Computed values

r²SCAN predicts that ErPd3S4 (Pm-3n, #223) has a bare Drude plasma energy of 2.55 eV, a lowest bulk plasmon energy of 19.73 eV, a solar energy absorption of an opaque layer of 62 %, a visible light transmission (VLT) through a 10 nm film of 34 % and an average interband ε₂ between 800 and 2500 nm of 7.4. r²SCAN gives ScAu4ZnAl2 (R-3m, #166) a bare Drude plasma energy of 5.94 eV, a lowest bulk plasmon energy of 12.47 eV, a −ε_1/ε_2 at 633 nm of 0.63, a solar energy absorption of an opaque layer of 29 %, a visible light transmission (VLT) through a 10 nm film of 27 % and a hyperbolic bandwidth of 0.00 eV. r²SCAN predicts that Sr2InGe2 (P4/mbm) has a bare Drude plasma energy of 3.28 eV, a lowest of the three principal unscreened plasma energies of 2.66 eV, a lowest bulk plasmon energy of 11.86 eV, a −ε_1/ε_2 at 633 nm of 0.05, a solar energy absorption of an opaque layer of 48 % and a visible light transmission (VLT) through a 10 nm film of 26 %. r²SCAN gives MgNb2Pd9 (P4/mmm, #123) a bare Drude plasma energy of 2.15 eV, a lowest of the three principal unscreened plasma energies of 1.60 eV, a lowest bulk plasmon energy of 8.86 eV, a solar energy absorption of an opaque layer of 38 %, a visible light transmission (VLT) through a 10 nm film of 11 % and a hyperbolic bandwidth of 0.00 eV.